According to PBE, a free-standing 2D crystal of Bi₂Sb₂S₃Te₃ has an EA of 4.8 eV.

According to PBE, the (10-11) surface of CoAl [R-3m] (4.7 Å film) has a surface energy of 1.3 J/m^2.